Computed values

[rev-vdW-DF2//r2SCAN+rVV10] α-cristobalite SiO2(101) at a single-silanol coverage of 4.9 groups/nm², etch step (*O)3SiCl + HCl(g) + H2O(g) → (*O)2SiCl2 + *OH + H2O(g) (HCl breaking the Si-O back bond, with H2O as the proton's relay), simulation box with 1.63 nm² in-plane area (remark: not checked against measurements; a better way to the gas may need less): desorption energy E_des of the volatile product = 0.35 eV
[HSE06-D3(BJ)//r2SCAN+rVV10 with a CCSD(T) cluster correction] (0001) surface of β-Si3N4 terminated by Cl (6.0 nm⁻²) and NH (6.0 nm⁻²), etch step (*N)2(*NH)SiCl + HF(g) + HF(g) → (*N)(*NH)SiClF + *NH + HF(g) (HF breaking the Si-N back bond (to *N), with a second HF as the proton's relay), simulation box with 1.50 nm² in-plane area (remark: not checked against measurements; a better way to the gas may need less): desorption energy E_des of the volatile product = 0.19 eV